First-principles data

r2SCAN+rVV10 gives a free-standing (101) slab of polar orthorhombic (Pca21) HfO2 with 6 cation layers (polar axis along c, 1×2 supercell, 1 O²⁻ transferred from the negative to the positive surface per 73 Å²) (remark: not checked against measurements) an avg. O bond length (O CN = 2, positive polar face) of 1.99 Å, an average Bader charge of 2-fold coordinated O on the positive polar surface of -1.26 e, an avg. O bond length (O CN = 3, positive polar face) of 2.11 Å and an average Bader charge of 3-fold coordinated O on the positive polar surface of -1.31 e.

r2SCAN+rVV10 predicts that a free-standing (011) film of 5 cation layers cut from monoclinic (P21/c) ZrO2 (bare) (remark: not checked against measurements) has a mean cation–O bond length for 2-coordinate O on the higher-vacuum-level side of 2.05 Å, a mean net atomic charge from Bader analysis for oxygen bonded to 2 cations at the surface with the higher vacuum energy level of -1.29 e, a mean cation–O bond length for 3-coordinate O on the higher-vacuum-level side of 2.12 Å and a mean net atomic charge from Bader analysis for oxygen bonded to 3 cations at the surface with the higher vacuum energy level of -1.29 e.

r2SCAN+rVV10 predicts that a substrate-free Hf0.5Zr0.5O2 film 5 cation layers thick, cut parallel to the (111) plane of the monoclinic P21/c crystal (Hf and Zr occupying alternate planes, -3% equibiaxial strain, adsorbate-free) (remark: not checked against measurements) has an average metal–oxygen bond distance for O bonded to 2 cations on the side with the lower vacuum level of 2.00 Å, a ⟨q_Bader⟩ of O bound to 2 cations at the lower-E_vac surface of -1.27 e, an average metal–oxygen bond distance for O bonded to 3 cations on the side with the lower vacuum level of 2.13 Å, a ⟨q_Bader⟩ of O bound to 3 cations at the lower-E_vac surface of -1.33 e, an average metal–oxygen bond distance for O bonded to 4 cations on the side with the lower vacuum level of 2.19 Å and a ⟨q_Bader⟩ of O bound to 4 cations at the lower-E_vac surface of -1.34 e.

r2SCAN+rVV10 predicts that a free-standing brookite TiO2(001) slab with 6 cation layers (reference cell for hkl: 9.2 × 5.4 × 5.1 Å, adsorbate loading per face: 7 H2O per 50 Å²) (remark: not checked against measurements) has a mean surface M–(μ_2-O) bond distance of 1.84 Å, an average Bader charge of 2-fold coordinated surface O of -1.10 e, a mean surface M–(μ_3-O) bond distance of 1.96 Å, an average Bader charge of 3-fold coordinated surface O of -1.19 e, a mean metal–ligand bond length of surface OH species attached to 1 metal centre of 1.93 Å and an average Bader charge of surface OH bonded to 1 cation of -0.63 e.

r2SCAN+rVV10 gives a free-standing (10-10) film of 9 cation layers cut from α (corundum, R-3c) Al2O3 (indexed on a 4.8 × 4.8 × 13.0 Å cell, bare) (remark: not checked against measurements) a mean surface M–(μ_2-O) bond distance of 1.76 Å, an average Bader charge of 2-fold coordinated surface O of -1.63 e, a mean surface M–(μ_3-O) bond distance of 1.88 Å and an average Bader charge of 3-fold coordinated surface O of -1.66 e.